DFT results

r2SCAN predicts that a Ga atom (bonded to 4 O; 3.92 Å from the defect) at an O vacancy (charge +2; the missing O was bonded to 2 In and 1 Zn; nearest metals In at 2.2 Å, Ga at 2.4 Å, Zn at 2.7 Å, Ga at 3.0 Å and In at 3.0 Å) in non-crystalline InGaZnO4 (remark: such values missed their lab check; a learned potential made the glass; the sign means little, as η is near 1) has a ⁷¹Ga quadrupolar coupling constant C_Q of -8.9 MHz and a ηQ of 0.98. r2SCAN gives a Ga atom (with a share of the trapped electrons; neighbours O at 1.91, 1.98, 2.00 and 2.13 Å; nearest metal Ga at 2.67 Å; 1.66 Å from the defect) at an O vacancy (charge 0; the missing O was bonded to 1 In and 2 Ga; nearest metals Ga at 1.3 Å, Ga at 1.7 Å, In at 2.5 Å, Ga at 3.1 Å and Ga at 3.4 Å) in a-InGaZnO (In:Ga:Zn = 1:4:1) (remark: such values missed their lab check; a learned potential made the glass) a ⁷¹Ga quadrupolar coupling constant C_Q of -8.8 MHz and a ηQ of 0.86.